Calculated properties

According to DD-r2SCAN, a substitutional Mn impurity (Mn_Si) in Si (most stable configuration of each charge state) has a lowest principal value of the elastic dipole (positive if it expands the crystal) (charge 0) of 0.2 eV, a middle principal value of the elastic dipole (positive if it expands the crystal) (charge 0) of 0.2 eV and a highest principal value of the elastic dipole (positive if it expands the crystal) (charge 0) of 7.7 eV.
At the PBEsol ΔSCF on HSE06 geometries level, a Si atom (bonded to 3 Si at 2.35 to 2.51 Å; 1.9 Å from the defect's centre; 5.8 Å into the Si from the interface) at a Si vacancy (charge 0; 5.1 Å into the Si from the interface) in a stack of Si(001) with an overlayer of Si4O5N2 (remark: atoms' shifts narrowly missed their lab check; one small model of the interface; the frozen core made Si's shifts 12% too large in test molecules) shows a core-level Si 2p binding-energy shift (relative to the mean line inside the Si without the defect) of 0.14 eV, an initial-state part of the Si 2p shift (relative to the mean line inside the Si without the defect) of 0.44 eV and a final-state (screening) part of the Si 2p shift (relative to the mean line inside the Si without the defect) of -0.30 eV.
According to r2SCAN on HSE06 geometries, Cu on the Ti site (Cu_Ti) in anatase TiO2 (I4_1/amd) (charge +1, spin 2, about Cs symmetry, nucleus: O with 2 Ti at 1.91 to 1.93 Å and 1 Cu at 1.94 Å, 1.94 Å from the atom with the most spin) (remark: a lower, rearranged state exists) has a quadrupole coupling eQVzz/h of ¹⁷O of -3.82 MHz and a net spin on the atom (in its Voronoi cell) of 0.132 electrons.
According to rev-vdW-DF2//r2SCAN+rVV10, the reaction Hf(NMe2)4 → C8H23HfN4* + H* (by C-H scission; Hf(NMe2)4 = tetrakis(dimethylamido)hafnium) at a full inhibitor layer of butanethiol (bound by BuSH → C4H9* + S* + ½ H2; 2.7 per nm²) on clean (110) surface of tungsten (1.48 nm² supercell) (remark: not checked against measurements) has a transition-state energy (relative to the separated reactants) of 0.06 eV, an activation barrier (from the adsorbed state) of 0.84 eV, a shift of the transition-state energy by the inhibitor (inhibited less uninhibited surface, each at its best site) of 3.10 eV and a reaction energy (from the separated reactants to the adsorbed products) of -0.27 eV.
According to B2GP-PLYP-D3(BJ)//ωB97X-D3(BJ), gaseous InH(NEtMe) (name: (ethylmethylamido)hydridoindium) (remark: not checked against measurements) has a vertical ionization energy of 7.40 eV, an adiabatic ionization energy of 6.20 eV, a vertical electron affinity of 1.05 eV, an adiabatic electron affinity of 1.61 eV and an anion vertical detachment energy of 1.92 eV.
At the RPBE + defect scattering theory level, an Al self-interstitial (Al_i) in Al3Nb (I4/mmm) (Al3Ti-type structure) (remark: not checked against measurements; only the initial slope, as a whole at.% may add far less; may not be converged with the cell's size; a host atom left its site as it relaxed) shows a residual resistivity in the dilute limit (averaged over directions) of 77.3 μΩ cm per at.%.
At the HSE06 hybrid DFT level, Sn on the C site (Sn_C) in 4H-SiC (Wyckoff 2b site, 4-fold coordinated by Si, mean neighbour distance 1.88 Å) shows a distance from the Sn atom to its nearest neighbour, Si (charge +3) of 2.31 Å, a displacement of the Sn atom from the lattice site (charge +3) of 0.08 Å, a distance from the Sn atom to its nearest neighbour, Si (charge +2) of 2.31 Å, a displacement of the Sn atom from the lattice site (charge +2) of 0.07 Å, a distance from the Sn atom to its nearest neighbour, Si (charge +1) of 2.30 Å and a displacement of the Sn atom from the lattice site (charge +1) of 0.04 Å.
At the r2SCAN+rVV10//rev-vdW-DF2 level, the CH2CH2CH2CH2CH2CH ring adsorbed on Ru(10-11) (remark: the same calculation in rev-vdW-DF2 missed its lab check) shows a formation energy (against CH4(g) and H2(g)) of 3.72 eV.